Calculated properties

Formula & Case & Functional & Remark & Result \\
\hline
H interstitial near the SiO2–Si(110) interface & 0.2 Å into the Si from interface 1, bonded to 1 Si at charge +1, bonded to 1 Si at charge -1 & DFT (r2SCAN) & one site in one model; one charge is only metastable; the same calculation in HSE06 missed its lab check & transition level above valence band of Si (+1/0) 1.08 eV \\
amorphous In-Ga-Zn-O (In:Ga:Zn = 1:3:2) & 13 O atoms (those within 4 Å of the defect) at an O vacancy (charge +2; the missing O was bonded to 1 Ga and 2 Zn; nearest metals Zn at 2.4 Å, Zn at 2.6 Å, Ga at 2.8 Å, Ga at 3.4 Å and Ga at 3.4 Å) & DFT (r2SCAN) & not checked against measurements; a learned potential made the glass; without the cell's charged background, about 0.2 eV higher per unit of positive charge & mean initial-state O 1s binding-energy shift (relative to the same atoms without the defect) 0.00 eV \\
O_i near the a-Al2O3/a-InGaZn4O7 interface & 1.4 Å into the amorphous Al2O3 from interface 2, bonded to 2 Al + 1 In at charge +1, bonded to 2 Al + 1 In at charge -2 & DFT (r2SCAN) & one site in one model; the glass itself may hold the carrier; the defect moves or rebonds away from this site; its depth differs with its charge; the same calculation in HSE06 missed its lab check & transition level above valence band of amorphous InGaZn4O7 (0/-2) 0.55 eV \\
gaseous WO(OMe) & name: methoxooxotungsten & CCSD(T)//ωB97X-D3(BJ) & not checked against measurements; a ground state's spin is unsure & adiabatic ionization energy 7.73 eV; adiabatic electron affinity 1.44 eV; anion vertical detachment energy 1.50 eV \\
SiMe3(OH) adsorbed on Si(111), with one H on each top Si atom & coverage 0.87 per nm², intact & r²SCAN+rVV10 & - & shortest nonbonded distance from adsorbate H to surface H 2.07 Å; largest change in Si-C bond length on adsorption 0.011 Å \\
RuCl adsorbed on Ru/Si-terminated CsCl-type RuSi(110) & - & rev-vdW-DF2 & - & net Bader charge on the adsorbate -0.83 e; work function change on adsorption (one adsorbate per 0.97 nm²) 0.57 eV; highest harmonic wavenumber of the adsorbate 394 cm-1 \\
gaseous NiCl⁺ & triplet, cation of: nickel monochloride & ωB97X-D3(BJ) & - & zero-point energy 0.030 eV; harmonic wavenumber 478 cm-1 \\
Ge(110) with a single hydrogen atom chemisorbed on each first-layer germanium atom & etch step (*Ge)(*GeH)2GeH + H(g) → (*GeH)2GeH2 + *Ge• (H• breaking the Ge-Ge back bond), 1.36 nm² cell & RPBE//r²SCAN+rVV10 & not checked against measurements & reaction energy (from the separated reactants to the product) -1.07 eV \\
aqueous cleavage of the Si-Si bond of Si(OH)3-SiH2BH3⁻ (a cluster model of boron-doped silicon) by F⁻ & 3 further explicit waters, etchant at 1 mol/L, associative path & PBE0-D3(BJ)/SMD//B3LYP-D4 & this method missed its lab check; continuum solvation is poor at so high a charge & Gibbs energy of the reactant complex relative to the separated reactants (25 °C) 20.2 kJ/mol; Gibbs energy of the first transition state relative to the separated reactants (Si-F forms, 25 °C) 65.5 kJ/mol; Gibbs energy of the intermediate relative to the separated reactants (adduct, 25 °C) 57.0 kJ/mol; Gibbs energy of the second transition state relative to the separated reactants (Si-Si breaks and H transfer, 25 °C) 112.9 kJ/mol; Gibbs energy of the product complex relative to the separated reactants (25 °C) -66.7 kJ/mol \\
gas-phase dissociative ionization e⁻ + MgH(NMe2) → MgH + NMe2⁺ + 2 e⁻ & - & CCSD(T)//ωB97X-D3(BJ) & not checked against measurements; a ground state's spin is unsure; the ion is taken intact, though it has a lower isomer & thermochemical threshold energy at 0 K 11.96 eV \\
decomposition of surface-bound CH3Cl to surface-bound CH3 and chlorine adatom on Ru(0001) & - & rev-vdW-DF2 & this method missed its lab check & activation barrier from the adsorbed reactant 0.61 eV; energy of the transition state relative to the gas-phase reactant -0.05 eV \\
lone Co adatom on the In-alloyed Mo(110) surface, with In in 25% of top-layer sites & - & transition-state theory on RPBE with r²SCAN+rVV10's prefactor & not checked against measurements; the added element's arrangement is assumed & rate per path of hopping in the easiest direction (25 °C) 5.7e-06 s⁻¹; rate per path of hopping in the easiest direction (100 °C) 0.022 s⁻¹; rate per path of hopping in the easiest direction (250 °C) 270 s⁻¹; rate per path of hopping in the easiest direction (400 °C) 49000 s⁻¹ \\
bare Mo(110) vs. a-SiO2 (4.1 OH/nm²) & initial uptake of bis(2,4-dimethylpentadienyl)ruthenium with no inhibitor, precursor at 10 Pa & transition-state theory on rev-vdW-DF2//r²SCAN+rVV10 (no better than guessing on published processes) & this method missed its lab check on sticking probabilities; first steps on ideal surfaces, not a film's selectivity; one patch of a glass that a learned potential made; the slab has a lower form; this approach missed its lab check on selectivity; uptake on Mo(110) may be too high; uptake on SiO2 is rough & log10 of the uptake rate on Mo(110) over that on SiO2 (150 °C) 9.5; log10 of the uptake rate on Mo(110) over that on SiO2 (250 °C) 8.4; log10 of the uptake rate on Mo(110) over that on SiO2 (350 °C) 7.9 \\
nickel interstitial in methylated silica glass (SiCOH) with two methyls per three silicon atoms & charge -1, Fermi level at mid-gap, mean over cells' lowest sites & r²SCAN+rVV10 on r²SCAN geometries & not checked against measurements; the glass is a bond-switching model & solution energy (against bulk Ni) 4.99 eV; solution energy (against a free Ni atom) 0.14 eV \\
rupture of the Si–Br bond in SiH3-Br on reaction with F⁻ in aqueous medium & 3 further explicit waters, etchant at 1 mol/L, associative path & DLPNO-CCSD(T)/CBS//B3LYP-D4 plus ωB97M-V/SMD solvation & this method missed its lab check; the change with temperature is unreliable; rough, as its top isn't a saddle & log10 of the Eyring rate per bond in s⁻¹ (80 °C, 1 mol/L of etchant) 7.0 \\
amorphous In-Ga-Zn-O (In:Ga:Zn = 2:1:1) & O atom (bonded to 3 In and 1 Zn at 2.03 to 2.27 Å), defect-free, quenched sample 6 & r²SCAN with semicore states & such values missed their lab check; a learned potential made the glass & quadrupole coupling C_Q of ¹⁷O -3.38 MHz \\